First-principles data

At the DFT-LDA level, a Br_S center in lautite (CuAsS) [Pnma] (1 in 8) shows a D(E) averaged from about 0.4 eV below to about 0.4 eV above E_F of 0.183 states/eV per atom.
At the r2SCAN meta-GGA level, Ag2InBSe4 [I-4] shows a formation energy from the elements of -0.33 eV per atom.